First-principles data

Ba₂IrO₆Rb (P2₁/c) by r²SCAN => density 6.28 g/cm³, energy above competing phases 52 meV/atom, cohesive energy 4.74 eV/atom, states at Fermi level 0.35 per eV per atom
Gd2W3O12 (Pbcn) by r²SCAN => density 4.73 g/cm³, energy above competing phases 32 meV/atom, cohesive energy 6.69 eV/atom; vs experimental value: Gd2W3O12 (C2/c): density = 7470 kg/m³
epsilon-In₂S₃ by r2SCAN+rVV10 => density 4.91 g/cm³, energy above competing phases 9 meV/atom, cohesive energy 3.67 eV/atom; vs experimental value: In2S3 (I41/amd): density = 4.63 g/cm³, cohesive energy = 3.45 eV per atom (heats of formation)
MgNd₂O₆Sn (P2₁/c) by HSE => density 6.95 g/cm³, energy above competing phases 8 meV/atom
N₆ScZr₅ (C2/m) by r²SCAN => density 6.79 g/cm³, energy above competing phases 7 meV/atom, cohesive energy 7.10 eV/atom, states at Fermi level 0.28 per eV per atom
As₂KNbO₈ (P2₁/c) by r²SCAN => density 3.48 g/cm³, energy above competing phases 9 meV/atom, cohesive energy 4.90 eV/atom
B20 MnSi by r²SCAN => density 5.83 g/cm³, energy above competing phases -11 meV/atom, cohesive energy 4.28 eV/atom, states at Fermi level 0.25 per eV per atom; vs experimental value: density = 5.9 g/cm³ (288 K)
Fe₁₇Th₂ (R3̄m) by r²SCAN => density 8.75 g/cm³, energy above competing phases 13 meV/atom, cohesive energy 4.79 eV/atom, states at Fermi level 0.63 per eV per atom
Bi₄Pr₅Te (I4/m) by rev-vdW-DF2 => density 8.12 g/cm³, energy above competing phases 0 meV/atom, states at Fermi level 0.26 per eV per atom
N₂WY (Pnma) by r²SCAN => density 10.43 g/cm³, cohesive energy 6.67 eV/atom, states at Fermi level 0.06 per eV per atom
Mo₃W₄ (I4/mmm) by r²SCAN => density 15.39 g/cm³, energy above competing phases 6 meV/atom, cohesive energy 6.97 eV/atom, states at Fermi level 0.48 per eV per atom
AlCuMg₂Te₄ (I4̄2m) by r2SCAN+rVV10 => density 4.48 g/cm³, energy above competing phases 26 meV/atom, cohesive energy 3.38 eV/atom
Ca₂Zn₁₇ (R3̄m) by r²SCAN => density 6.59 g/cm³, energy above competing phases 15 meV/atom, cohesive energy 1.73 eV/atom, states at Fermi level 0.31 per eV per atom
M-DyNbO₄ by r2SCAN0 => density 7.33 g/cm³, energy above competing phases -122 meV/atom
α-B₂EuO₄ by r²SCAN => density 4.62 g/cm³, energy above competing phases 11 meV/atom, cohesive energy 6.57 eV/atom; vs experimental value: density = 4.61 g/cm³
Ba₃O₆Ru (P2₁/c) by r²SCAN => density 6.06 g/cm³, energy above competing phases 57 meV/atom, cohesive energy 5.21 eV/atom